Computed values

Compound & Symmetry & System & Theory & Remark & Theoretical VBM–CBM gap [eV] \\
\hline
monoclinic Nb$_{4}$Ni & C2/m & with the lattice vectors of Nb$_{4}$Pd & HSE06 & - & 0.00 \\
Mg2PdGa3 & Pmm2 & - & HSE12+SOC & - & 0.00 \\
TeSe2 & C2 & +1.6% uniaxial strain along [010] & r2SCAN & doubtful: the k-points may have missed a band edge, or a crossing of bands & 1.16 \\
orthorhombic AlCoCuHf & Pmm2 & - & HSE12 & - & 0.00 \\
Cs2PdF6 & P-3m1 & at 20 GPa & HSE06 & - & 4.18 \\
hexagonal C$_{2}$CuGaTi$_{4}$ & P$\bar{6}$m2 & - & HSE12 & - & 0.00 \\
tetragonal BrCdLaO$_{2}$ & I4mm & - & DD-r2SCANH & - & 3.57 \\
tetragonal gallium orthovanadate (GaVO$_{4}$) & I$\bar{4}$ & external pressure of 6 GPa & vdW-DF-C09 & - & 3.20 \\
cubic barium aluminum tantalate (Ba$_{2}$AlTaO$_{6}$) & Fm$\bar{3}$m & - & r2SCAN+rVV10 & - & 4.14 \\
orthorhombic KS$_{3}$Tl & Cmc2$_{1}$ & [001], [010] shear strain component = +2.25% & GW (G₀W₀@HSE06) & - & 2.26 \\
orthorhombic AsGaInN & Pmc2$_{1}$ & - & r2SCAN & - & 0.00 \\
rhombohedral BaO$_{8}$S$_{2}$Zn & R$\bar{3}$ & - & HSE06 & - & 7.41 \\
monoclinic AuPd & Cm & - & AM05 & - & 0.00 \\
monoclinic CdSe$_{2}$Te$_{2}$Zn$_{3}$ & Pm & -1.2% biaxial strain parallel to (010) & DD-r2SCANH & - & 1.84 \\
tetragonal AlGaN$_{2}$ & P$\bar{4}$m2 & 2/2 superlattice & DD-r2SCANH & - & 4.67 \\
Sr2AuAs & Fm-3m & - & r2SCAN & - & 0.75 \\
Sc4Ga3N7 & Immm & - & HSE06 & - & 2.32 \\
cubic BiHfIr & F$\bar{4}$3m & with the lattice vectors of HfCoBi & N12 & - & 0.76 \\
tetragonal Cd$_{4}$MgTe$_{5}$ & I$\bar{4}$m2 & - & r2SCANh & - & 1.97 \\
tetragonal Ba$_{3}$O$_{4}$Pt & I4/mmm & - & HSE06 & - & 2.97 \\
rhombohedral CdSSeSr & R3m & - & HSE06 & - & 2.59 \\
monoclinic KLiMgTe$_{2}$ & Cm & - & DD-r2SCANH & - & 3.53 \\
trigonal AgS$_{2}$Sc & P3m1 & with the lattice vectors of AgAlS$_{2}$ & HSE06 & - & 1.86 \\
MgAg2SnS4 & P-42m & - & DD-r2SCANH & - & 1.74 \\